Computed values

Ag on Hf's site in HfZrO4 in Pc (net spin 1 μB at charge 0 and 0 μB at charge -1) was studied in HSE06 (remark: such values missed their lab check), where its lattice relaxation energy in charge state 0, starting from the relaxed structure of charge state -1 equals 0.94 eV, its Huang–Rhys factor for lattice relaxation after the charge-state change -1 → 0, evaluated in charge state 0 equals 22, its effective harmonic phonon energy of the q = 0 potential energy curve in the 0/-1 configuration coordinate diagram equals 34 meV, its lattice relaxation energy in charge state -1, starting from the relaxed structure of charge state 0 equals 1.36 eV, its Huang–Rhys factor for lattice relaxation after the charge-state change 0 → -1, evaluated in charge state -1 equals 31 and its effective harmonic phonon energy of the q = -1 potential energy curve in the 0/-1 configuration coordinate diagram equals 39 meV.
the reactant complex of the gas-phase reaction MoH2Cp2 + Si(NH2)(OSiH3)3 → MoH(NHSi(OSiH3)3)Cp2 + H2 (singlet; second reactant: a molecular model of an amino group on oxide; surface modeled: silicon oxynitride) was studied in PW6B95-D3(BJ)//ωB97X-D3(BJ) (remark: not checked against measurements), where its H − H(separated reactants) at 298 K equals -45.6 kJ mol⁻¹.
the gas-phase protolysis Ni(EtCp)2 + N2H4 → Ni(NH2NH)(EtCp) + EtCpH (EtCpH: 1-ethylcyclopentadiene) was studied in PBE0-D3(BJ)//ωB97X-D3(BJ) (remark: the same calculation in ωB97M-V missed its lab check on activation energies), where its enthalpic barrier at 298 K from infinitely separated reactants along the singlet reaction path equals 119.7 kJ mol⁻¹.
A chlorine substitutional on oxygen in cubic yttrium(III) oxide in Ia$\bar{3}$ (total spin moment of 1 μB in the 0 charge state and 2 μB in the -1 charge state) was studied in HSE06 (remark: the carrier changes its orbital on the way; such barriers missed their lab check, and real ones can be far lower), where its electron capture barrier E$_b$ (classical, CCD, initial charge state q = 0) equals 0.12 eV.